With r²SCAN+rVV10, we obtain for P63mc AlN(11-20) on P-4m2 Si3Ge(112) [diamond structure (110)] a work of separation of 2.07 J/m², a shortest distance across of 1.80 Å and an interface dipole of -1.27 eV.

Calculations on cubic ZnS(110) on Y₃TaO₇(100) with r²SCAN+rVV10 yield a work of separation of 0.844 J/m², a shortest distance across of 1.92 Å and an interface dipole of 1.79 eV.

Calculations on MgI₂(0001) on Rb₂PtS₂(001), fit 3 with r²SCAN+rVV10 yield a work of separation of 0.217 J/m², a shortest distance across of 3.64 Å and an interface dipole of 0.878 eV.

With r²SCAN+rVV10, we obtain for Fm-3m CaF2(111) on Cmcm DyCl3(021) a work of separation of 0.407 J/m², a shortest distance across of 2.26 Å and an interface dipole of -1.48 eV.

With r²SCAN+rVV10, we obtain for Cu(111) on Re(0001) a work of separation of 3.93 J/m², a shortest distance across of 2.51 Å and a contact potential of -0.00898 eV.

With r²SCAN+rVV10, we obtain for Al(100) on SnSe(010) [Cmcm] (remark: this method failed a lab check: work of separation) a work of separation of 0.633 J/m².

Calculations on P213 PtAl(110) on F-43m ZnS(110) with r²SCAN+rVV10 (remark: this method failed a lab check: work of separation) yield a work of separation of 1.21 J/m².

Calculations on NaF(100) on KI(100) with r²SCAN+rVV10 yield a work of separation of 0.206 J/m², a shortest distance across of 2.93 Å and an interface dipole of -0.240 eV.

With r²SCAN+rVV10, we obtain for monoclinic HfO₂(101̄) on tetragonal BaTiO₃(110) a work of separation of 2.15 J/m², a shortest distance across of 1.88 Å and an interface dipole of 0.219 eV.

With r²SCAN+rVV10, we obtain for Pm-3m KMgF3(110) on Pnma GdScO3(001), fit 2 a work of separation of 2.16 J/m² and a shortest distance across of 2.01 Å.

Calculations on Fe(110) on cubic GaN(110), fit 2 with r²SCAN+rVV10 (remark: this method failed a lab check: work of separation) yield a work of separation of 2.42 J/m².

Calculations on Pm-3m KTaO3(110) on I4/mmm Bi2O2Se(103) with r²SCAN+rVV10 yield a work of separation of 1.13 J/m², a shortest distance across of 1.92 Å and an interface dipole of -0.640 eV.

Calculations on P63/mmc InSe(0001) on P4/mmm K2PdCl4(100) with r²SCAN+rVV10 yield a work of separation of 0.159 J/m², a shortest distance across of 3.38 Å and an interface dipole of 0.665 eV.

Calculations on PrCd(110) on BAs(110) with r²SCAN+rVV10 (remark: this method failed a lab check: work of separation) yield a work of separation of 2.01 J/m².

With r²SCAN+rVV10, we obtain for BaPd(010) on TiN(100) a work of separation of 0.723 J/m², a shortest distance across of 2.94 Å and a contact potential of -0.607 eV.

With r²SCAN+rVV10, we obtain for MoB₂(101̄1) on hexagonal CdSe(101̄0) (remark: this method failed a lab check: work of separation) a work of separation of 1.72 J/m².

With r²SCAN+rVV10, we obtain for Ag(111) on NiSi(111) a work of separation of 2.40 J/m², a shortest distance across of 2.45 Å and a contact potential of 0.0903 eV.

Calculations on Cu(110) on NiAs(101̄0) with r²SCAN+rVV10 yield a work of separation of 2.51 J/m², a shortest distance across of 2.45 Å and a contact potential of -0.514 eV.

Calculations on P4/nmm LaOBr(001) on Immm Sr2PdO3(001) with r²SCAN+rVV10 yield a work of separation of 0.357 J/m², a shortest distance across of 3.18 Å and an interface dipole of 0.218 eV.

With r²SCAN+rVV10, we obtain for TiO(201̄) on SrTiO₃(100) (remark: this method failed a lab check: work of separation) a work of separation of 2.02 J/m².

Calculations on HfGeO₄(001) on CaO(100) with r²SCAN+rVV10 yield a work of separation of 0.972 J/m², a shortest distance across of 2.38 Å and an interface dipole of 0.703 eV.

Calculations on CsAuCl₃(112) on CaPtO₃(110) with r²SCAN+rVV10 yield a work of separation of 0.992 J/m², a shortest distance across of 2.03 Å and an interface dipole of 0.0103 eV.

With r²SCAN+rVV10, we obtain for I4/mmm Gd2BiO2(101) on P-1 In4Sn3O12(001) (remark: this method failed a lab check: work of separation) a work of separation of 1.83 J/m².

With r²SCAN+rVV10, we obtain for CaI₂(0001) on HfGeTe₄(010) a work of separation of 0.140 J/m², a shortest distance across of 3.84 Å and an interface dipole of -0.0710 eV.